Q: What does r2SCAN+rVV10 give for the reaction Sr-O + H2 → Sr-H + H-O of one molecule with one Sr-O bond in amorphous SrTiO3 (at one 2.47 Å bond picked for a low product, with the attacked Sr bonded to 8 O, and the leaving O to 1 Ti and 2 Sr at angles of 102° and 117° to the bond, in the product) (remark: a learned potential made the glass; other bonds change too; reducing the cations instead may be far more favourable; the attacked bond doesn't fully break)?
A: The Sr(attacked)–O(leaving) distance is 2.61 Å, the Sr–H distance (attacked atom to the molecule's attacking atom) is 2.36 Å, the internuclear distance r between the attacking and transferred H atoms of the molecule is 4.15 Å and the distance between the leaving-group oxygen and the transferring hydrogen is 0.98 Å.